Computed values

With r²SCAN, we obtain for orthorhombic magnesium selenite (MgSeO₃) (space group Pnma) an effective LO phonon energy ħω_LO of 69 meV. With HSE, we obtain for Er3NiGaS7 (space group P63) a high-frequency relative permittivity of 6.59, a refractive index (RI) of 2.57, a linear birefringence of 0.061, a R (below Eg) of 0.193 and an electronic part of the polarisability (αel) of 37.0 Å³ per formula unit. With r²SCAN+rVV10 and r²SCAN, we obtain for rucklidgeite (PbBi₂Te₄) (space group R-3m) an effective LO phonon energy ħω_LO of 15 meV. With r²SCAN, we obtain for rhombohedral Rb₂LiGaF₆ (space group R-3m) a convex hull distance ΔE_hull of 0.0 meV atom⁻¹, an atomization energy per atom of 4.22 eV per atom and a ρ_calc of 4.30 g/cm^3. With r²SCAN+U, we obtain for MgMnO3 (space group Pnma) (at 600 K) a Λ_median of heat-carrying phonons of 11 nm, a κ-weighted median phonon speed of 4.6 km/s and a median τ of heat-carrying phonons of 2.0 ps. With r²SCAN+U, we obtain for monoclinic ZnVO(PO₄) (space group C2/c) a phonon free energy at 50 K of 83 meV atom⁻¹, a phonon free energy at 100 K of 82 meV atom⁻¹, a phonon free energy at 200 K of 73 meV atom⁻¹, a phonon free energy at 298 K of 57 meV atom⁻¹, a phonon free energy at 600 K of -23 meV atom⁻¹ and a phonon free energy at 1000 K of -183 meV atom⁻¹. With r²SCAN + spin-orbit coupling, we obtain for holes in orthorhombic MgZrN₂ (space group Pnma) a max. power factor/τ (T = 300 K) of 5.2 ×10¹⁰ W/(m K² s), a max. power factor/τ (T = 600 K) of 17 ×10¹⁰ W/(m K² s) and a max. power factor/τ (T = 900 K) of 37 ×10¹⁰ W/(m K² s). With r²SCAN, we obtain for orthorhombic strontium imide (SrNH) (space group Pnma) a formation energy from the elements of -0.82 eV per atom. With r²SCAN+rVV10, we obtain for orthorhombic Ca₃BiP (space group Pnma) a r.m.s. amplitude of vibration of calcium parallel to the a axis at 298 K of 0.128 angstrom, an rms displacement u_rms of Ca along [010] at T = 298 K of 0.133 angstrom, a root mean square atomic displacement (Ca, ∥ c, 298 K) of 0.135 angstrom, a r.m.s. amplitude of vibration of bismuth parallel to the a axis at 298 K of 0.121 angstrom, an rms displacement u_rms of Bi along [010] at T = 298 K of 0.128 angstrom and a root mean square atomic displacement (Bi, ∥ c, 298 K) of 0.131 angstrom. Calculations on electrons in Na2PdP2O7 (space group C2/c) with HSE06 + spin-orbit coupling (remark: The electrons are so heavy that they may hop rather than move in bands, which the calculation assumes) yield a max. power factor/τ (T = 300 K) of 8.6 ×10¹⁰ W/(m K² s), a max. power factor/τ (T = 600 K) of 8.7 ×10¹⁰ W/(m K² s) and a max. power factor/τ (T = 900 K) of 7.9 ×10¹⁰ W/(m K² s). Calculations on monoclinic La₄CuO₇ (space group C2/m) (at 300 K) with r²SCAN yield a lattice thermal conductivity of 3.9 W/(m K), a κL (isotopically pure) of 3.9 W/(m K), a lattice thermal conductivity κL for 100 nm grains of 2.9 W/(m K), a lattice heat diffusivity of 1.7 mm²/s, a CV per unit volume of 2.33 MJ/(m³ K) and a heat-capacity-weighted anharmonic linewidth (% of frequency) of 3.2. With r²SCAN, we obtain for monoclinic indium metaphosphate (InP₃O₉) (space group Cc) (at 600 K) a wavenumber below which modes carry 50% of the heat in a polycrystal with 100 nm grains of 51 cm^-1 and a wavenumber below which modes carry 90% of the heat in a polycrystal with 100 nm grains of 506 cm^-1.